Calculated properties

crystal & case & theory & calculated band gap E$_{g}$ [eV] \\
\hline
wurtz-stannite MgCu$_{2}$SiSe$_{4}$ & +2.4% uniaxial strain parallel to [010] & HISS+SOC & 2.54 \\